Computed values

| Compound | Case | Functional | Remark | Result |
|---|---|---|---|---|
| indium gallium oxide (amorphous, 1 In per 5 Ga) | O atom (bonded to 3 Ga; 3.57 Å from the defect) at interstitial H (charge -1; as a hydroxyl; nearest metals Ga at 2.4 Å, Ga at 2.7 Å, In at 2.7 Å, Ga at 2.9 Å and Ga at 3.6 Å) | r2SCAN meta-GGA | not checked against measurements; a learned potential made the glass; metals trap two of the electrons, and in HSE06 such forms are almost never as stable as charge +1; includes a lasting rearrangement of the glass; without the cell's charged background, about 0.2 eV higher per unit of positive charge; with the core hole its sign may differ | initial-state O 1s core-level shift (CLS) from the mean O binding energy in the defect-free film -0.79 eV; O 1s binding energy shift without final-state effects, relative to the same atom in the absence of the defect -0.49 eV |
| otherwise Cl-covered Si(001)-2×1 | reaction Br* + H* → HBr(g) (recombinative desorption) at the two atoms of one dimer (Ge-Br and Ge-H), 2.36 nm² cell | r²SCAN+rVV10 | this method missed its lab check on barriers | Ea 1.76 eV; reverse energy barrier from the product state before desorption 0.14 eV; overall activation energy (maximum energy increase from any state to any later state, including desorption) 2.28 eV |
| Sn solute at the (10-12)[1-210] STGB in hcp Ru | solute coverage 1.46 atoms/nm² | RPBE | the same calculation in r2SCAN missed its lab check | E_seg at the most stable site (reference: most stable site in bulk Ru, negative = bound) -0.50 eV |
| amorphous Si3N4 with 4.3 NH2 and 4.3 NH per nm² | reaction NH2* + BuCCH → C6H9* + NH3 (BuCCH = 1-hexyne), 1.16 nm² cell | optB88-vdW//r²SCAN+rVV10 | not checked against measurements; its edge-sharing tetrahedra may be unusually reactive; one patch of a glass that a learned potential made; the slab has a lower form | ΔE, separated reactants → adsorbed products -0.46 eV; overall energy change of reaction from isolated reactants to isolated products -0.08 eV; ΔE_des (gaseous product) 0.38 eV |